formula; space group; system; method; remark; result
zinc-blende SiGe; -; N at the Si position, an ordered alloy, in its lowest form at each charge; DFT-HSE06; "the same atoms are lower as another defect; not checked against measurements"; "acceptor ionization energy (-/0) 0.81 eV; linear pressure coefficient of ε(0/-1) − E_VBM 20 meV/GPa; ∂(E_CBM − ε(0/-1))/∂P -38 meV/GPa"
In-Ga-Zn oxide (amorphous, 3:1:2 metal atomic ratio); -; "In atom (neighbours O at 2.11, 2.14, 2.15, 2.22, 2.31 and 2.44 Å; nearest metal Ga at 3.03 Å; 2.78 Å from the defect) at interstitial H (charge +1; as a hydroxyl; nearest metals In at 2.6 Å, In at 2.7 Å, In at 2.8 Å, Ga at 2.8 Å and In at 2.9 Å)"; r2SCAN ΔSCF; "not checked against measurements; a learned potential made the glass; without the cell's charged background, about 0.2 eV higher per unit of positive charge"; In 3d BE shift vs. mean In BE of the defect-free film 0.33 eV
anatase TiO2 with 1 Bi for Ti and 1 interstitial H in 8 formula units; -; lowest arrangement found, stress-free, space group P1; r2SCAN+rVV10; not checked against measurements; "fractional contribution of oxygen to the valence band edge 0.77; fractional contribution of bismuth to the valence band edge 0.18; fractional contribution of titanium to the valence band edge 0.05; normalised weight w_Ti at the conduction band edge 0.97"
free-standing β-Ga2O3 (010) slab (C2/m phase) with 10 cation layers; -; indexed on a 12.2 × 3.0 × 5.8 Å cell, with 2 H2O taken up on each face per 69 Å² cell; r2SCAN+rVV10; not checked against measurements; "average bond length of 2-fold coordinated surface O 1.82 Å; average Bader charge on surface O atoms bonded to 2 cations -1.26 e; average bond length of 3-fold coordinated surface O 1.91 Å; average Bader charge on surface O atoms bonded to 3 cations -1.28 e; average M–OH bond length for surface OH coordinated to 1 cation 1.81 Å; average Bader charge of surface OH bonded to 1 cation -0.63 e"
wurtzite-type Al0.83Sc0.17N with lanthanum substituted on 2.08% of the cation sites; -; stress-free, one quasi-random Al39Sc8LaN48 cell, uniform polarization reversal through the layered hexagonal structure; DFT (LDA); "the same calculation in r2SCAN+rVV10 missed its lab check; real films switch at far lower fields"; "intrinsic coercive field from the maximum slope of the switching path, forward 17.9 MV/cm; homogeneous-switching coercive field from the path's steepest slope, backward 18.2 MV/cm"
F2 adsorbed on TiN(111), with a full layer of O in the places of the next N; -; coverage 1.08 per nm², intact; r2SCAN+rVV10; "not checked against measurements; a lower site may have been missed; an idealized termination; at best metastable, as a reacted form is lower in r2SCAN+rVV10"; adsorption energy (negative if bound) -0.15 eV
a-InGaZnO4 obtained at a quenching rate of 270 K ps⁻¹; -; "O atom (bonded to 2 In, 1 Ga and 1 Zn; 3.30 Å from the defect) at interstitial H (charge -1; as H on metal; nearest metals In at 1.8 Å, Zn at 2.0 Å, Zn at 2.5 Å, Ga at 3.2 Å and Zn at 3.2 Å)"; HSE06 on r2SCAN geometries; "such values missed their lab check; a learned potential made the glass; usually not the lowest form at this charge; includes a lasting rearrangement of the glass; the sign means little, as η is near 1"; ¹⁷O NMR quadrupolar coupling parameter C_Q 1.72 MHz
polar orthorhombic (Pca21) ZrO2 with Ce on 6.25% of the cation sites; -; clamped to the polar phase's (111) plane at -3% biaxial strain, in its own lowest orientation, one quasi-random Zr30Ce2O64 cell; r2SCAN+rVV10; not checked against measurements; "shortest cell edge in the pseudocubic setting 5.050 Å; intermediate pseudocubic lattice parameter 5.068 Å; max(a_pc, b_pc, c_pc) 5.214 Å"
an NbOI2-type monolayer of NbOBr2; -; at -2% strain along the metal-oxygen chain axis with the other axis held, in a form with no polar shift, on the polar form's lattice; DFT-r2SCAN; "not checked against measurements; it has no polar well"; ΔE relative to the polar phase 0.01 meV per 8-atom cell
F-covered monoclinic HfO2(-111), 18.3 F atoms/nm²; -; "ligand transfer F* + AlCl(CH3)2 → CH3* + AlFCl(CH3), which hands CH3 to a top Hf atom (originally bonded to 5 F and 3 O; already with 1 CH3 in place of as many F), 1.31 nm² cell"; RPBE//r2SCAN+rVV10; "r2SCAN+rVV10 missed its lab check on barriers; a higher saddle may lie on the way; a lower path may exist; a surface atom is also pulled from its site; the barrier may be largely the molecule's release from another site; the starting surface has a lower form; the surface is metastable, as it has a lower form; this method's largest rise lies between other states"; "activation energy E_a, referenced to the adsorbed state 0.10 eV; transition-state energy relative to the separated reactants 0.07 eV; reverse barrier from the adsorbed products 1.08 eV"
alpha-quartz germanium oxide; #152; Al at the Ge position, in its lowest form at each charge; DFT-HSE06; "the supercell may bias an open shell's anisotropy; not checked against measurements"; "lowest principal value of the defect elastic dipole, q = +1, Fermi energy at the valence-band maximum (expansion positive) 0.2 eV; median eigenvalue of P_ij for q = +1 and E_F = E_v (positive = lattice expansion) 0.3 eV; largest eigenvalue of the defect force-dipole tensor at charge +1, with the Fermi level at the valence band edge (positive when the defect expands the lattice) 2.8 eV"
dissociation equilibrium [RuO2(H2O)4]²⁺ ⇄ H⁺ + [RuO2(OH)(H2O)2]⁺ + H2O in aqueous medium; -; -; r2SCAN-D4/SMD//B3LYP-D4 with no outer waters and a literature proton hydration energy; "the same calculation in ωB97M-V/SMD missed its lab check; the method's mean absolute error on like measurements is 4.0 log units; a closed shell was kept, though an open one is lower"; −log K_a at 25 °C -12.2